First-principles data

Crystal	Symmetry	Functional	Remark	Result
SrIrPdGaSn	P4/nmm	r²SCAN	-	C<sub>11</sub> 138 GPa; C<sub>12</sub> 70.7 GPa; C<sub>13</sub> 89.0 GPa; C<sub>33</sub> 146 GPa; C<sub>44</sub> 31.3 GPa; C<sub>66</sub> 16.3 GPa
C<sub>14</sub>H<sub>16</sub>O<sub>3</sub>	P2<sub>1</sub>/m	r²SCAN+rVV10	elastically unstable	C<sub>11</sub> 26.9 GPa; C<sub>12</sub> 3.8 GPa; C<sub>13</sub> 6.8 GPa; C<sub>22</sub> 22.4 GPa; C<sub>23</sub> 2.7 GPa; C<sub>33</sub> 52.0 GPa